crystal & theory & minimum Ru-Ru distance [Å] \\
\hline
the (1 1 -2 10)[1-100] symmetric tilt grain boundary in hcp Ru & r²SCAN & 2.43 \\